Simulation summary

r2SCAN+rVV10//rev-vdW-DF2 gives an adlayer of Cp on Si-terminated hexagonal MoSi2(10-11) (lateral cell area: 1.78 nm²) (remark: not checked against measurements; the surface itself rearranges) a mean formation energy per adsorbate (2.2 per nm², against CH4(g) and H2(g)) of 6.11 eV, a mean formation energy per adsorbate (2.8 per nm², against CH4(g) and H2(g)) of 6.24 eV, a mean formation energy per adsorbate (3.4 per nm², against CH4(g) and H2(g)) of 6.24 eV, a mean formation energy per adsorbate (3.9 per nm², against CH4(g) and H2(g)) of 6.34 eV, a mean formation energy per adsorbate (4.5 per nm², against CH4(g) and H2(g)) of 6.41 eV and a mean formation energy per adsorbate (5.6 per nm², against CH4(g) and H2(g)) of 6.91 eV.
rev-vdW-DF2 gives an adlayer of CH3C on Ru(10-15) (1.35 nm² cell) a mean formation energy per adsorbate (10.3 per nm², against CH4(g) and H2(g)) of 1.44 eV, a mean formation energy per adsorbate (11.1 per nm², against CH4(g) and H2(g)) of 1.60 eV and a mean formation energy per adsorbate (11.8 per nm², against CH4(g) and H2(g)) of 1.77 eV.